Simulation summary

[DFT (PBEsol)] NaCu4S4 (P-3m1), (11-20) surface, 5.6 Å film: surface energy = 0.49 J/m²
[SOGGA] tetragonal CdTe (I4/m, no. 87): calculated band gap = 0.80 eV [experimental value: CdTe (F-43m): band gap 1.45 eV (bulk)]
[r2SCAN meta-GGA] tetragonal HfPt6Cu (P4/mmm, no. 123): density of states within about 0.4 eV of the Fermi level = 0.750 states/eV per atom
[rev-vdW-DF2] Hf4ZrSTe9, neutral Te vacancy (site 7 of 9) in a sheet, 30-atom cell, from the pure elements (remark: doubtful: it includes the strain energy of another functional's geometry): formation energy = 2.80 eV
[r2SCAN meta-GGA] RbGaCr2O8 (C2/m), Sr substituting for Rb, 1 in 4: lattice constant a = 8.592 Å, lattice constant b = 5.450 Å, lattice constant c = 7.723 Å, mean distance from the doped site to its 10 nearest neighbours = 2.886 Å, change in volume per atom = -3.470 %
[HSE06 hybrid DFT] monoclinic WAl4 (Cm, no. 8), substitutional Ga impurity at the Al site (site 4 of 7), 1 in 24: density of states within about 0.4 eV of the Fermi level = 0.250 states/eV per atom
[MACE-MPA-0 (machine-learned potential)] tetragonal MgTiTa (P4/nmm, no. 129): bulk modulus = 72 GPa
[HISS] BaPdO3 (C2/m), (010) surface, 11.3 Å film: electron affinity = 3.19 eV
[DFT (PBEsol)] (100)-oriented orthorhombic Ag5Sn surface (Cmmm, no. 65), 6.3 Å film: work function = 4.36 eV
[DFT (PBEsol)] Ta2S, V substituting for Ta (13-fold site) in a sheet, 12.5% V (remark: doubtful): work function = 4.11 eV
[PET-OMAD-S (machine-learned potential)] fluorite-type PtSn2, substitutional Sb impurity at the Sn site, 1 in 16: substitution energy = 0.35 eV
[HSE06 hybrid DFT] (11-20)-oriented rhombohedral MgHg2ZnTe4 surface (R3m, no. 160), 4.5 Å film: ionization potential = 5.75 eV
[HSE06+D3(BJ)] monoclinic VPdTe4 (Cm, no. 8) (remark: doubtful: it includes the strain energy of another functional's geometry): formation energy = -0.35 eV per atom
[PBEsol+D3(BJ)] InSiS3 (C2/m), sheet, 1 layer: mean electron effective mass = 0.47 electron masses
[GLLB-SC] BeZnS2 (Cm): calculated smallest direct gap = 5.017 eV
[HSE06 hybrid DFT] (010)-oriented monoclinic Hf2CuGe surface (P21/m, no. 11), 3.7 Å film: work function = 3.43 eV
[HSE06 hybrid DFT] orthorhombic La3Cu (Pnma, no. 62): bulk modulus = 32 GPa
[r2SCAN meta-GGA] (001)-oriented orthorhombic Pd6NiIn5 surface (Immm, no. 71), 19.4 Å film: density of states within about 0.2 eV of the Fermi level = 0.456 states/eV per atom
[PET-OMAD-S (machine-learned potential)] (10-11)-oriented rhombohedral Ti2In2N surface (R-3m, no. 166), 5.4 Å film: surface energy = 1.61 J/m²
[PBEsol+D3(BJ)] PbBrI (Pnma), (001) surface, 10.6 Å film: ionization potential = 6.22 eV
[PET-MAD-S 1.6 (machine-learned potential)] triclinic Pb4MgSe3S2 (P1, no. 1): bulk modulus = 44 GPa
[SCAN+rVV10] RbAg2Cl3 (Immm) (remark: doubtful: it includes the strain energy of another functional's geometry): formation energy = -1.15 eV per atom
[rev-vdW-DF2] W2S3Se (P21/m), sheet, 1 layer (remark: doubtful): ionization potential = 5.94 eV
[DFT (PBEsol)] tetragonal CaAu2GaGe (P4/nmm, no. 129): formation energy = -0.55 eV per atom